| crystal | symmetry | method | result |
|---|---|---|---|
| ZrSe5 | Cmcm | r2SCAN+D4 | light transmittance τv of a layer of thickness 10 nm under daylight illumination 39 %; width of the hyperbolic energy window 0.00 eV; C* value in CIELAB colour space 9; L* 73; a* (redness/greenness) -2; color coordinate b* 9 |
| Cr3AlB4 (chromium aluminum boride) | Pmmm | r2SCAN | light transmittance τv of a layer of thickness 10 nm under daylight illumination 24 %; −ε1/ε2 at 532 nm 0.00; reflectance R at λ = 532 nm 50 %; polarization contrast in reflectance at 532 nm 4 points |
| CaLaFeVO6 | Pc | r2SCAN | light transmittance τv of a layer of thickness 10 nm under daylight illumination 84 %; −ε1/ε2 at 633 nm 0.00; reflectance R at λ = 633 nm 17 %; polarization contrast in reflectance at 633 nm 4 points; mean interband contribution to Im ε between 800 and 2500 nm 6.1; average C_abs/V of a small sphere in water (λ = 700–1350 nm) 5.54 μm² per μm³ |
| zirconium pentatelluride (ZrTe5) | Cmcm | r2SCAN+D4 | light transmittance τv of a layer of thickness 10 nm under daylight illumination 49 %; width of the hyperbolic energy window 0.00 eV; C* value in CIELAB colour space 10; L* 70; a* (redness/greenness) 6; color coordinate b* 8 |
| silver bismuth telluride (AgBiTe2) | R-3m | r2SCAN | light transmittance τv of a layer of thickness 10 nm under daylight illumination 5 %; −ε1/ε2 at 633 nm 0.00; reflectance R at λ = 633 nm 74 %; polarization contrast in reflectance at 633 nm 4 points |
| Y4Si3 (yttrium silicide) | I-43d | r2SCAN | light transmittance τv of a layer of thickness 10 nm under daylight illumination 32 %; −ε1/ε2 at 633 nm 0.00; reflectance R at λ = 633 nm 48 %; polarization contrast in reflectance at 633 nm 0 points; mean interband contribution to Im ε between 800 and 2500 nm 27.0; average C_abs/V of a small sphere in water (λ = 700–1350 nm) 5.0 μm² per μm³ |
| orthorhombic TiNiSi | - | r2SCAN | light transmittance τv of a layer of thickness 10 nm under daylight illumination 21 %; −ε1/ε2 at 633 nm 0.00; reflectance R at λ = 633 nm 55 %; polarization contrast in reflectance at 633 nm 14 points; mean interband contribution to Im ε between 800 and 2500 nm 40.6; average C_abs/V of a small sphere in water (λ = 700–1350 nm) 4.1 μm² per μm³ |
| PbSi3 (lead silicide) | P-4m2 | r2SCAN+rVV10 | light transmittance τv of a layer of thickness 10 nm under daylight illumination 23 %; −ε1/ε2 at 1550 nm 0.00; reflectance R at λ = 1550 nm 38 %; polarization contrast in reflectance at 1550 nm 1 points |
| Sm-Au-Sn compound SmAuSn | P6_3mc | r2SCAN | light transmittance τv of a layer of thickness 10 nm under daylight illumination 14 %; −ε1/ε2 at 633 nm 0.00; reflectance R at λ = 633 nm 57 %; polarization contrast in reflectance at 633 nm 1 points |
| Sb10Se3 | R-3m | r2SCAN | light transmittance τv of a layer of thickness 10 nm under daylight illumination 10 %; −ε1/ε2 at 633 nm 0.00; reflectance R at λ = 633 nm 63 %; polarization contrast in reflectance at 633 nm 6 points; mean interband contribution to Im ε between 800 and 2500 nm 28.7; average C_abs/V of a small sphere in water (λ = 700–1350 nm) 2.4 μm² per μm³ |
| Ti2V3C4 | C2/m | r2SCAN | light transmittance τv of a layer of thickness 10 nm under daylight illumination 25 %; reflectance R at λ = 633 nm 53 %; CIELAB a* − b* -2.7 |
| CaZnGe | P63/mmc | r2SCAN | light transmittance τv of a layer of thickness 10 nm under daylight illumination 14.7 %; −ε1/ε2 at 555 nm 0.00; reflectance R at λ = 555 nm 60 %; polarization contrast in reflectance at 555 nm 9 points |
| pyrochlore Dy2V2O7 | - | r2SCAN | light transmittance τv of a layer of thickness 10 nm under daylight illumination 78 %; −ε1/ε2 at 633 nm 0.00; reflectance R at λ = 633 nm 21 %; polarization contrast in reflectance at 633 nm 0 points; mean interband contribution to Im ε between 800 and 2500 nm 2.3; average C_abs/V of a small sphere in water (λ = 700–1350 nm) 1.36 μm² per μm³ |
| TiS | P-6m2 | r2SCAN | light transmittance τv of a layer of thickness 10 nm under daylight illumination 25 %; −ε1/ε2 at 633 nm 0.00; reflectance R at λ = 633 nm 48 %; polarization contrast in reflectance at 633 nm 8 points; mean interband contribution to Im ε between 800 and 2500 nm 23.3; average C_abs/V of a small sphere in water (λ = 700–1350 nm) 3.9 μm² per μm³ |
| ZnSiBi2 | I-42d | r2SCAN+rVV10 | light transmittance τv of a layer of thickness 10 nm under daylight illumination 27 %; −ε1/ε2 at 633 nm 0.00; reflectance R at λ = 633 nm 42 %; polarization contrast in reflectance at 633 nm 1 points; CIELAB a* − b* -2.4 |